Calculated properties

Q: What does TASK give for a Si vacancy with added 4 H near the interface of Si3N4 on Si(001) (1.2 Å into the Si from interface 1) (remark: one site in one model; one charge is only metastable; a nearby site is lower; a lower state of another sort isn't counted; includes a wider rearrangement of the stack; its depth differs with its charge; the same calculation in HSE06 missed its lab check)?
A: The transition level above valence band of Si (+2/+1) is -1.07 eV.

Q: What does HSE give for substitutional P on the Si sublattice with added H, close to the interface of SiO2 on Si(001) (model 3) (at a depth of 0.3 Å in the Si from interface 1) (remark: one site in one model; one charge is only metastable; the passivant doesn't stay bonded at the defect; this method missed its lab check)?
A: The transition level above valence band of Si (+2/+1) is -0.23 eV, the transition level above valence band of Si (+2/0) is -0.48 eV and the transition level above valence band of Si (+1/0) is -0.73 eV.

Q: What does HSE give for V_N defect in the interface region of Si2N2O on Si(001) (interface 1, depth 1.4 Å into a-Si2N2O, 3 silicon neighbors) (remark: one site in one model; one charge is only metastable; includes a wider rearrangement of the stack; this method missed its lab check)?
A: The transition level above valence band of Si (+1/-1) is 1.31 eV, the transition level below conduction band of Si (+1/-1) is -0.18 eV, the transition level above valence band of amorphous Si2N2O (+1/-1) is 2.86 eV and the transition level below conduction band of amorphous Si2N2O (+1/-1) is 2.15 eV.

Task: estimate the HISS result for a Si vacancy near the interface of Si4O5N2 on Si(001) (0.6 Å into the Si from interface 2, at a site bonded to 2 O + 2 Si) (remark: one site in one model; a metastable level in HSE06; a nearby site is lower; a lower state of another sort isn't counted; the defect moves or rebonds away from this site; includes a wider rearrangement of the stack; its rebonding leaves an atom further out short of a bond; the same calculation in HSE06 missed its lab check).
Answer: transition level above valence band of Si (0/-1) 1.29 eV and transition level above valence band of Si (-1/-2) 1.36 eV

Task: estimate the HSE result for interstitial H near the interface of ZrO2/SiO2 on Si(001) (depth 1.6 Å into a-ZrO2 from the second SiO2–ZrO2 interface (interface 3), q = +1: 1 O neighbours, q = -1: 2 Zr neighbours) (remark: one site in one model; the glass itself may hold the carrier; its depth differs with its charge; this method missed its lab check).
Answer: transition level above valence band of Si (+1/-1) 0.69 eV, transition level below conduction band of Si (+1/-1) 0.44 eV, transition level above valence band of amorphous ZrO2 (+1/-1) 3.96 eV, transition level below conduction band of amorphous ZrO2 (+1/-1) 1.10 eV, transition level above valence band of amorphous SiO2 (+1/-1) 4.54 eV and transition level below conduction band of amorphous SiO2 (+1/-1) 2.93 eV

Task: estimate the TASK result for interstitial H near the interface of HfO2/SiO2 on Si(001) (1.4 Å into the amorphous SiO2 from interface 1, the upper (001) face of Si against SiO2, bonded to 2 Si at charge +1, bonded to 1 Si at charge -1) (remark: one site in one model; its rebonding leaves an atom further out short of a bond; the same calculation in HSE06 missed its lab check).
Answer: transition level above valence band of Si (0/-1) 0.71 eV